DFT results

Task: estimate the rev-vdW-DF2 result for an adatom of hydrogen on the (100)-oriented molybdenum surface (hydrogen overlayer of 10.1 atoms/nm² (8 per cell), most loosely bound atom at its most stable binding site, others left adsorbed).
Answer: vibrational wavenumber of H in the frozen host (lowest of its three modes) 497 1/cm, middle of the three vibrational frequencies of H (host atoms fixed) 1039 1/cm and ν_max(H) (highest of 3 modes, fixed host) 1297 1/cm